Simulation summary

## Pb4STe2Se [C2/m]
DFT-PBEsol results
mixing enthalpy with respect to R-3m Pb4SSe3 and R-3m Pb4STe3: 2.649 meV/atom